{"compound": "Sc4RhPt2Pd", "space_group": "R-3m", "method": "mBEEF", "volume [Å³/atom]": 17.4}
{"compound": "Mg3Pb4S7", "space_group": "R-3m", "method": "MGGAC", "computed band gap [eV]": 0.26}
{"compound": "InTe", "space_group": "Fm-3m", "method": "r2SCAN", "lattice constant a [Å]": 6.232, "density [g/cm³]": 6.654, "mean distance to the nearest neighbour [Å]": 3.116, "shortest distance from In to its first shell of neighbours [Å]": 3.116, "longest distance from In to its first shell of neighbours [Å]": 3.116, "expt.": "a = 6.16 Å (NaCl type, made at high pressure and temperature); InTe (I4/mcm): density 6.29 g/cm³ (298 K)"}
{"compound": "Hf2PtS2Se4", "space_group": "Cm", "system": "-1% uniaxial strain along [001]", "method": "r2SCAN+D3(BJ)", "energy relative to the unstrained cell [meV/atom]": 0.180, "uniaxial stress, positive in tension [GPa]": -0.201}
{"compound": "TeAsI", "space_group": "P21/m", "method": "LDA", "hole mass (harmonic mean over directions) [m_e]": 0.708}
{"compound": "ordered Rb2Al2.5In0.5", "space_group": "Imm2", "system": "+2% isotropic strain within the (001) plane", "method": "r2SCAN", "lattice constant a [Å]": 6.539, "lattice constant b [Å]": 16.20, "lattice constant c [Å]": 6.510, "density [g/cm³]": 2.850, "mean distance to the nearest neighbour [Å]": 3.076, "shortest distance from In to its first shell of neighbours [Å]": 2.719}
{"compound": "Pt5PdGe3", "space_group": "Amm2", "method": "PET-OMat-S (machine-learned potential)", "remark": "without LO-TO splitting", "top optical phonon [cm-1]": 242}
{"compound": "HfPdNi2Si4", "space_group": "Pm", "system": "uniaxial strain ∥ [001]: -1.2%", "method": "PET-OMat-S (machine-learned potential)", "energy relative to the unstrained cell [meV/atom]": 0.428, "uniaxial stress, positive in tension [GPa]": -0.865}